[HSE06 hybrid DFT] Sc6TcO12 in R-3, #148: calculated smallest valence-to-conduction band separation at the same k-point = 1.80 eV
[r2SCAN+U] SrMg14FeO16 in Pmmm, #47: electron effective mass m_n* (density of states) = 0.36 m_0, effective conduction band density of states (300 K) = 5.4e+18 cm^-3, separation between the lowest conduction band and the next one of the same spin = 0.73 eV, m_h = 28 m_0, DOS effective mass m*_DOS (holes) = 12 m_0, VB effective density of states at room temperature = 1e+21 cm^-3